Computed values

We ran HSE06 ΔSCF on r2SCAN+rVV10 geometries on an Al atom (in AlHO; bonded to O, and to 3 O of the surface) of the adsorbed product of the step (O)2AlMe* + H2O → (O)2Al(OH)* + CH4 (earlier: AlMe3 monomer binds at O-H and loses Me as CH4, then the grafted group loses Me as CH4 to another O-H) on (0001)-oriented α-Al$_{2}$O$_{3}$ with its surface hydroxylated to 15.3 bridging OH per nm² (surface coverage 0.73 nm⁻²) (remark: not checked against measurements; the product may have lower forms) and found that its Al 2p3/2 binding energy shift relative to Al bonded to 3 C in gas-phase trimethylaluminum is -1.74 eV.